Simulation summary

| Formula | Space group | Method | Superconducting temperature by anisotropic Eliashberg theory [K] |
|---|---|---|---|
| RbCd2Bi2 | #139 | anisotropic Eliashberg theory in PBEsol | 1.4 |